(110) tetragonal TaCu2Al surface (P4/mmm), 6.1 Å slab
functional: optB88-vdW
remark: doubtful
mean density of states in a window of roughly ±0.2 eV centred on E_F: 0.660 states/eV per atom

Ni2Sn3, (0001) film, about 12 Å thick, with In for the outermost Sn
functional: MGGAC
remark: doubtful
mean density of states in a window of roughly ±0.2 eV centred on E_F: 0.416 states/eV per atom

(001) tetragonal TiTaSb surface (I4/mmm), 7.1 Å slab
functional: r²SCAN
mean density of states in a window of roughly ±0.2 eV centred on E_F: 0.639 states/eV per atom

CsPrS2 (R-3m)
functional: TASK
mean density of states in a window of roughly ±0.2 eV centred on E_F: 1.737 states/eV per atom
average band velocity magnitude at E_F: 0.366 10⁵ m/s
spin polarization near E_F: 100 %
largest single-site spin moment (m_max): 1.882 μB

(10-11) rhombohedral Pd2CuIn4 surface (R-3m), 7.3 Å slab
functional: r2SCAN+SOC
mean density of states in a window of roughly ±0.2 eV centred on E_F: 0.411 states/eV per atom

(100) tetragonal Ti3Sn surface (I4/mmm), 4.0 Å slab
functional: r2SCAN+D3(BJ)
mean density of states in a window of roughly ±0.2 eV centred on E_F: 0.995 states/eV per atom

AlB2-type YB2 (P6/mmm), (10-11) surface, 20.5 Å film
functional: r2SCAN+D3(BJ)
mean density of states in a window of roughly ±0.2 eV centred on E_F: 0.287 states/eV per atom

(100) tetragonal LuCuCoP2 surface (I-4m2), 5.6 Å slab
functional: r²SCAN
mean density of states in a window of roughly ±0.2 eV centred on E_F: 0.605 states/eV per atom

BaRuRhP2 (I-4m2), (100) surface, 4.0 Å film
functional: r²SCAN
remark: doubtful
mean density of states in a window of roughly ±0.2 eV centred on E_F: 0.618 states/eV per atom

(11-20) trigonal SrYPt2P2 surface (P-3m1), 4.1 Å slab
functional: LDA
mean density of states in a window of roughly ±0.2 eV centred on E_F: 0.431 states/eV per atom

monoclinic In2Ga3N3As2 (Cm)
functional: r²SCAN
mean density of states in a window of roughly ±0.2 eV centred on E_F: 0.061 states/eV per atom

(100) tetragonal YIr2P2 surface (P4/nmm), 4.1 Å slab
functional: GGA-PBEsol
mean density of states in a window of roughly ±0.2 eV centred on E_F: 0.787 states/eV per atom

monoclinic ZrSnSe4 (P2/m)
functional: r2SCAN+rVV10
mean density of states in a window of roughly ±0.2 eV centred on E_F: 0.171 states/eV per atom

Fe5WSi4, slab model of the (110) surface, approximately 8 Å thick, indexed in the ordered unit cell, with Co on the outermost Fe sites
functional: GGA-PBEsol
mean density of states in a window of roughly ±0.2 eV centred on E_F: 0.619 states/eV per atom

(110) cubic RhSn2 surface (Fm-3m), 11.2 Å slab
functional: HSE
remark: doubtful
mean density of states in a window of roughly ±0.2 eV centred on E_F: 0.367 states/eV per atom

MgPt5Al2 (I4/mmm), (100) surface, 6.0 Å film
functional: GGA-PBEsol
remark: doubtful
mean density of states in a window of roughly ±0.2 eV centred on E_F: 0.564 states/eV per atom

Sc2O (I41/amd), (110) surface, 10.8 Å film
functional: GGA-PBEsol
mean density of states in a window of roughly ±0.2 eV centred on E_F: 0.956 states/eV per atom

Sc6Ag5Sn, (001) film, about 7 Å thick ({110} on the underlying cubic axes)
functional: GGA-PBEsol
mean density of states in a window of roughly ±0.2 eV centred on E_F: 1.127 states/eV per atom

Ba2CaTaO6 (C2/m), (010) surface, 5.9 Å film
functional: r²SCAN
mean density of states in a window of roughly ±0.2 eV centred on E_F: 0.939 states/eV per atom

(110) monoclinic Ca2RuRhO6 surface (C2/m), 11.9 Å slab
functional: WC
mean density of states in a window of roughly ±0.2 eV centred on E_F: 0.633 states/eV per atom
spin polarization near E_F: -0.88 %
largest single-site spin moment (m_max): 0.524 μB

(001) B1 indium arsenide surface, 11.3 Å slab
functional: GGA-PBEsol
remark: doubtful
mean density of states in a window of roughly ±0.2 eV centred on E_F: 0.522 states/eV per atom

(100) tetragonal PdCo2Ge2 surface (P4/mbm), 6.8 Å slab
functional: GGA-PBEsol
mean density of states in a window of roughly ±0.2 eV centred on E_F: 0.829 states/eV per atom
spin polarization near E_F: -30.85 %
largest single-site spin moment (m_max): 1.075 μB

(11-20) trigonal TiMo2RuN4 surface (P-3m1), 5.7 Å slab
functional: HSE
mean density of states in a window of roughly ±0.2 eV centred on E_F: 0.356 states/eV per atom

Ta4Cr, slab model of the (100) surface, ~7 Å thick ({210} of the parent cubic lattice), outermost Ta replaced by Nb
functional: GGA-PBEsol
mean density of states in a window of roughly ±0.2 eV centred on E_F: 1.246 states/eV per atom